Relaxed structures from a DFT study of cyclo[C(CH3)(SiCl3)CHCHCHCH] adsorbed on Sc/Si-terminated ScSi(010) (axes c < a < b)

They can include metastable forms and reference structures, such as a clean host or a free molecule. Learned potentials proposed many of the starting structures, and made any amorphous part.

A slab (C6Cl3H7Sc44Si45), relaxed in rev-vdW-DF2 with the first 44 atoms held:
105
Lattice="13.552 0 0 -4.034 11.804 0 0 0 27.5" pbc="T T F"
Sc 0.741 0.536 6
Sc 8.998 1.61 6
Sc 3.703 2.683 6
Sc 11.96 3.756 6
Sc 6.666 4.829 6
Sc 1.371 5.902 6
Sc 9.628 6.975 6
Sc 4.334 8.048 6
Sc -0.961 9.121 6
Sc 7.296 10.194 6
Sc 2.001 11.267 6
Si 3.388 0 6.562
Si 11.645 1.073 6.562
Si 6.35 2.146 6.562
Si 1.056 3.219 6.562
Si 9.313 4.292 6.562
Si 4.018 5.365 6.562
Si -1.276 6.439 6.562
Si 6.981 7.512 6.562
Si 1.686 8.585 6.562
Si 9.943 9.658 6.562
Si 4.649 10.731 6.562
Si 10.164 0 8.182
Si 4.869 1.073 8.182
Si -0.425 2.146 8.182
Si 7.832 3.219 8.182
Si 2.537 4.292 8.182
Si 10.794 5.365 8.182
Si 5.5 6.439 8.182
Si 0.205 7.512 8.182
Si 8.462 8.585 8.182
Si 3.167 9.658 8.182
Si -2.127 10.731 8.182
Sc 7.517 0.536 8.744
Sc 2.222 1.61 8.744
Sc 10.479 2.683 8.744
Sc 5.184 3.756 8.744
Sc -0.11 4.829 8.744
Sc 8.147 5.902 8.744
Sc 2.852 6.975 8.744
Sc -2.442 8.048 8.744
Sc 5.815 9.121 8.744
Sc 0.52 10.194 8.744
Sc 8.777 11.267 8.744
Sc 4.865 1.078 10.928
Sc -0.425 2.15 10.946
Sc 7.835 3.218 10.943
Sc 2.53 4.29 10.939
Sc 5.5 6.435 10.912
Sc 8.475 8.58 10.936
Sc -2.132 10.724 10.939
Sc 10.792 5.359 10.95
Sc 0.211 7.519 10.955
Sc 3.167 9.66 10.952
Sc 6.124 11.799 10.954
Si 7.517 0.539 11.489
Si 2.219 1.606 11.495
Si 10.478 2.677 11.507
Si 5.183 3.752 11.495
Si -0.117 4.834 11.505
Si 8.153 5.897 11.502
Si 2.848 6.973 11.491
Si -2.434 8.04 11.509
Si 5.825 9.123 11.488
Si 0.517 10.198 11.496
Si 8.77 11.265 11.505
Si 0.743 0.533 13.148
Si 8.997 1.576 13.107
Si 6.649 4.846 13.101
Si 4.364 8.016 13.068
Si 7.284 10.178 13.141
Si 1.971 11.32 13.074
Si 3.708 2.687 13.164
Si 11.951 3.757 13.168
Si 1.375 5.927 13.174
Si 9.627 6.949 13.182
Si -0.941 9.121 13.177
Sc 3.384 0.007 13.573
Sc 1.057 3.227 13.578
Sc 4.021 5.375 13.558
Sc -1.275 6.435 13.592
Sc 6.976 7.509 13.567
Sc 9.942 9.649 13.577
Sc 11.633 1.051 13.666
Sc 6.375 2.157 13.658
Sc 9.27 4.232 13.675
Sc 1.778 8.659 13.737
Sc 4.575 10.685 13.763
Cl 2.95 9.568 15.759
H 5.901 3.349 15.888
H 8.113 4.888 15.884
Si 9.63 0.125 16.038
C 6.917 2.975 16.069
C 8.116 3.804 16.052
Cl 11.735 1.029 16.196
C 9.187 3.036 16.437
C 7.258 1.711 16.486
H 10.204 3.386 16.614
H 6.574 0.882 16.676
C 8.711 1.675 16.86
Cl 5.903 10.534 17.632
C 8.834 1.602 18.415
H 9.89 1.611 18.717
H 8.378 0.68 18.797
H 8.326 2.469 18.864

A slab (C6Cl3H7Sc44Si45), relaxed in rev-vdW-DF2 with the first 44 atoms held:
105
Lattice="13.552 0 0 -4.034 11.804 0 0 0 27.5" pbc="T T F"
Sc 0.741 0.536 6
Sc 8.998 1.61 6
Sc 3.703 2.683 6
Sc 11.96 3.756 6
Sc 6.666 4.829 6
Sc 1.371 5.902 6
Sc 9.628 6.975 6
Sc 4.334 8.048 6
Sc -0.961 9.121 6
Sc 7.296 10.194 6
Sc 2.001 11.267 6
Si 3.388 0 6.562
Si 11.645 1.073 6.562
Si 6.35 2.146 6.562
Si 1.056 3.219 6.562
Si 9.313 4.292 6.562
Si 4.018 5.365 6.562
Si -1.276 6.439 6.562
Si 6.981 7.512 6.562
Si 1.686 8.585 6.562
Si 9.943 9.658 6.562
Si 4.649 10.731 6.562
Si 10.164 0 8.182
Si 4.869 1.073 8.182
Si -0.425 2.146 8.182
Si 7.832 3.219 8.182
Si 2.537 4.292 8.182
Si 10.794 5.365 8.182
Si 5.5 6.439 8.182
Si 0.205 7.512 8.182
Si 8.462 8.585 8.182
Si 3.167 9.658 8.182
Si -2.127 10.731 8.182
Sc 7.517 0.536 8.744
Sc 2.222 1.61 8.744
Sc 10.479 2.683 8.744
Sc 5.184 3.756 8.744
Sc -0.11 4.829 8.744
Sc 8.147 5.902 8.744
Sc 2.852 6.975 8.744
Sc -2.442 8.048 8.744
Sc 5.815 9.121 8.744
Sc 0.52 10.194 8.744
Sc 8.777 11.267 8.744
Sc 10.168 0.001 10.928
Sc -0.419 2.151 10.94
Sc 2.527 4.291 10.939
Sc 5.495 6.44 10.917
Sc 0.205 7.516 10.942
Sc 8.463 8.582 10.932
Sc 3.162 9.661 10.94
Sc -2.126 10.73 10.942
Sc 4.877 1.075 10.952
Sc 7.832 3.218 10.95
Sc 10.789 5.36 10.957
Si 7.518 0.542 11.505
Si 2.234 1.609 11.504
Si 10.481 2.693 11.52
Si 5.177 3.747 11.473
Si -0.127 4.826 11.501
Si 8.157 5.899 11.508
Si 2.849 6.977 11.493
Si -2.449 8.039 11.499
Si 5.816 9.12 11.497
Si 0.524 10.206 11.5
Si 8.78 11.266 11.499
Si 6.616 4.846 13.036
Si 9.027 1.584 13.088
Si 7.296 10.181 13.142
Si 0.746 0.533 13.161
Si 3.735 2.683 13.182
Si 11.941 3.768 13.173
Si 1.363 5.908 13.161
Si 9.633 6.955 13.153
Si 4.333 8.055 13.16
Si -0.962 9.122 13.17
Si 2.001 11.301 13.164
Sc 3.392 0.003 13.582
Sc 11.65 1.071 13.591
Sc 1.054 3.221 13.568
Sc 4.011 5.373 13.551
Sc -1.278 6.438 13.587
Sc 6.98 7.496 13.568
Sc 1.69 8.598 13.57
Sc 9.935 9.643 13.567
Sc 4.649 10.74 13.604
Sc 6.479 2.241 13.738
Sc 9.152 4.181 13.973
C 7.631 3.348 15.798
H 6.96 5.542 15.809
C 7.787 4.838 15.871
H 6.614 3.003 16.092
Cl 11.495 0.939 16.202
C 9.1 5.135 16.239
Cl 4.324 11.277 16.206
H 9.522 6.139 16.299
C 9.825 3.926 16.415
C 8.74 2.901 16.8
H 10.835 3.89 16.827
Si 9.488 1.152 16.878
C 8.221 3.139 18.261
H 7.776 4.143 18.275
H 7.443 2.411 18.544
Cl 9.801 0.536 18.84
H 9.023 3.103 19.009

A slab (C6Cl3H7Sc44Si45), relaxed in rev-vdW-DF2 with the first 44 atoms held:
105
Lattice="13.552 0 0 -4.034 11.804 0 0 0 27.5" pbc="T T F"
Sc 0.741 0.536 6
Sc 8.998 1.61 6
Sc 3.703 2.683 6
Sc 11.96 3.756 6
Sc 6.666 4.829 6
Sc 1.371 5.902 6
Sc 9.628 6.975 6
Sc 4.334 8.048 6
Sc -0.961 9.121 6
Sc 7.296 10.194 6
Sc 2.001 11.267 6
Si 3.388 0 6.562
Si 11.645 1.073 6.562
Si 6.35 2.146 6.562
Si 1.056 3.219 6.562
Si 9.313 4.292 6.562
Si 4.018 5.365 6.562
Si -1.276 6.439 6.562
Si 6.981 7.512 6.562
Si 1.686 8.585 6.562
Si 9.943 9.658 6.562
Si 4.649 10.731 6.562
Si 10.164 0 8.182
Si 4.869 1.073 8.182
Si -0.425 2.146 8.182
Si 7.832 3.219 8.182
Si 2.537 4.292 8.182
Si 10.794 5.365 8.182
Si 5.5 6.439 8.182
Si 0.205 7.512 8.182
Si 8.462 8.585 8.182
Si 3.167 9.658 8.182
Si -2.127 10.731 8.182
Sc 7.517 0.536 8.744
Sc 2.222 1.61 8.744
Sc 10.479 2.683 8.744
Sc 5.184 3.756 8.744
Sc -0.11 4.829 8.744
Sc 8.147 5.902 8.744
Sc 2.852 6.975 8.744
Sc -2.442 8.048 8.744
Sc 5.815 9.121 8.744
Sc 0.52 10.194 8.744
Sc 8.777 11.267 8.744
Sc 4.879 1.072 10.943
Sc -0.413 2.134 10.922
Sc 2.55 4.295 10.942
Sc 10.79 5.361 10.941
Sc 5.485 6.438 10.949
Sc 0.198 7.507 10.942
Sc 8.442 8.592 10.922
Sc -2.124 10.733 10.93
Sc 6.129 11.798 10.944
Sc 7.845 3.224 10.963
Sc 3.165 9.66 10.951
Si 7.523 0.543 11.508
Si 2.233 1.606 11.495
Si 10.482 2.674 11.497
Si 5.201 3.756 11.51
Si -0.099 4.829 11.489
Si 8.138 5.903 11.493
Si 2.831 6.979 11.52
Si -2.454 8.052 11.469
Si 5.802 9.12 11.508
Si 0.519 10.184 11.489
Si 8.781 11.26 11.508
Si 0.745 0.533 13.148
Si 12.004 3.712 13.066
Si 9.585 7.032 13.059
Si -0.971 9.081 13.072
Si 9.011 1.638 13.187
Si 3.715 2.668 13.171
Si 6.696 4.83 13.187
Si 1.34 5.899 13.164
Si 4.305 8.055 13.187
Si 7.301 10.193 13.172
Si 1.995 11.26 13.171
Sc 11.659 1.069 13.571
Sc 6.359 2.143 13.591
Sc 1.071 3.203 13.563
Sc 4.015 5.359 13.575
Sc 6.968 7.521 13.576
Sc 9.969 9.647 13.628
Sc 4.653 10.743 13.582
Sc -0.655 11.775 13.575
Sc 9.467 4.408 13.735
Sc 1.624 8.583 13.662
Sc -1.451 6.353 13.789
C 10.656 5.32 15.588
H 10.674 4.197 15.703
C -1.652 6.066 16.015
H -0.735 5.456 16.112
Cl -2.478 10.041 16.171
H 8.517 5.696 16.271
C 9.579 5.959 16.363
Cl 0.702 8.664 16.396
C 10.037 6.879 17.243
Si -1.276 8.592 17.171
C -2.001 6.852 17.279
H 9.429 7.472 17.929
H 11.721 5.157 18.592
C -1.483 6.202 18.587
H -0.382 6.197 18.631
Cl -1.038 9.514 19.016
H -1.865 6.704 19.488

A slab (C6Cl3H7Sc44Si45), relaxed in rev-vdW-DF2 with the first 44 atoms held:
105
Lattice="13.552 0 0 -4.034 11.804 0 0 0 27.5" pbc="T T F"
Sc 0.741 0.536 6
Sc 8.998 1.61 6
Sc 3.703 2.683 6
Sc 11.96 3.756 6
Sc 6.666 4.829 6
Sc 1.371 5.902 6
Sc 9.628 6.975 6
Sc 4.334 8.048 6
Sc -0.961 9.121 6
Sc 7.296 10.194 6
Sc 2.001 11.267 6
Si 3.388 0 6.562
Si 11.645 1.073 6.562
Si 6.35 2.146 6.562
Si 1.056 3.219 6.562
Si 9.313 4.292 6.562
Si 4.018 5.365 6.562
Si -1.276 6.439 6.562
Si 6.981 7.512 6.562
Si 1.686 8.585 6.562
Si 9.943 9.658 6.562
Si 4.649 10.731 6.562
Si 10.164 0 8.182
Si 4.869 1.073 8.182
Si -0.425 2.146 8.182
Si 7.832 3.219 8.182
Si 2.537 4.292 8.182
Si 10.794 5.365 8.182
Si 5.5 6.439 8.182
Si 0.205 7.512 8.182
Si 8.462 8.585 8.182
Si 3.167 9.658 8.182
Si -2.127 10.731 8.182
Sc 7.517 0.536 8.744
Sc 2.222 1.61 8.744
Sc 10.479 2.683 8.744
Sc 5.184 3.756 8.744
Sc -0.11 4.829 8.744
Sc 8.147 5.902 8.744
Sc 2.852 6.975 8.744
Sc -2.442 8.048 8.744
Sc 5.815 9.121 8.744
Sc 0.52 10.194 8.744
Sc 8.777 11.267 8.744
Sc -0.416 2.141 10.92
Sc 2.547 4.292 10.946
Sc 10.788 5.366 10.94
Sc 5.493 6.433 10.945
Sc 0.201 7.503 10.937
Sc 8.454 8.591 10.926
Sc 3.169 9.665 10.948
Sc -2.123 10.731 10.943
Sc 6.119 11.799 10.943
Sc 4.867 1.068 10.952
Sc 7.837 3.227 10.957
Si 7.513 0.549 11.51
Si 2.228 1.61 11.505
Si 10.473 2.681 11.484
Si 5.191 3.748 11.511
Si -0.102 4.83 11.489
Si 8.142 5.903 11.496
Si 2.843 6.974 11.499
Si -2.445 8.052 11.482
Si 5.814 9.12 11.5
Si 0.515 10.188 11.505
Si 8.778 11.265 11.498
Si 11.985 3.716 13.029
Si 0.739 0.538 13.101
Si 9.597 7.037 13.064
Si -0.955 9.06 13.107
Si 9.003 1.646 13.174
Si 3.704 2.667 13.173
Si 6.695 4.829 13.186
Si 1.348 5.898 13.159
Si 4.331 8.05 13.168
Si 7.298 10.196 13.161
Si 1.985 11.265 13.186
Sc 11.662 1.075 13.601
Sc 6.352 2.146 13.595
Sc 4.018 5.363 13.58
Sc 6.978 7.519 13.573
Sc 1.683 8.569 13.572
Sc 4.652 10.747 13.581
Sc 1.037 3.21 13.671
Sc 9.437 4.387 13.744
Sc -1.377 6.351 13.719
Sc 9.967 9.677 13.667
Sc -0.701 11.763 13.666
Cl 10.831 5.426 15.736
H -0.364 10.429 15.828
Si 12.998 1.344 15.99
H -2.435 8.705 16.022
C -1.4 10.728 16.03
C -2.513 9.791 16.139
Cl 0.787 3.176 16.225
C 2.193 0.178 16.372
H 2.796 1.082 16.468
H 7.768 10.319 16.536
C 9.927 10.46 16.601
C 0.763 0.1 16.774
H 8.617 8.77 16.82
C 8.633 9.85 17.032
Cl 11.751 1.648 17.718
H 0.652 0.405 17.834
H 8.488 9.989 18.117
